Calculated properties

At the optB88-vdW//rev-vdW-DF2 level, CH2CHCCCHCHC_ads on iridium (100) (remark: the same calculation in rev-vdW-DF2 missed its lab check) shows a ΔEf [CH4(g)/H2(g) reference] of 5.65 eV.